First-principles data

## pair of carbon atoms replacing neighboring sulfur atoms on opposite faces of a free-standing 2H-phase WS₂ monolayer
r²SCAN+rVV10 results
remark: a lower bound, as the guest's own compounds aren't counted; not checked against measurements
E_f (q = 0), W-rich, μ_C from graphite: 4.56 eV
E_f (q = 0), S-rich, μ_C from graphite: 7.11 eV

## Co substitution at W paired with a neighbouring H adatom, free-standing 2D 2H-WSe₂
rev-vdW-DF2 results
remark: not checked against measurements
formation energy when neutral (from hcp Co, H2 gas and bcc W): 2.91 eV